First-principles data

crystal	space group	functional	remark	energy of mixing from AlN and ScN in the P63mc structure [meV/atom]
ordered Sc0.5Al0.5N	Cm, no. 8	PET-OMAD-S (machine-learned potential)	doubtful: it relaxed to a cell whose proportions differ from the given one's by over 8%	112.3